Simulation summary

formula & case & method & remark & +1/0 CTL relative to the Al0.25Ga0.75N VBM [eV] & thermodynamic transition level (+1/0), energy below the conduction band edge of Al0.25Ga0.75N [eV] & thermodynamic charge-state transition energy (+1/0) measured from the valence band top of amorphous SiO2 [eV] & (+1/0) charge transition level below the CBM of amorphous SiO2 [eV] \\
\hline
vacant O site near the interface of SiO2 on both polar faces of Al0.25Ga0.75N & SiO2/Al0.25Ga0.75N interface #2 (N-polar, (000-1)), 1.4 Å on the amorphous SiO2 side, bonded to 2 Si & DFT-HSE06 & one site in one model; a metastable level; this method missed its lab check & 1.41 & 2.31 & 2.27 & 5.20 \\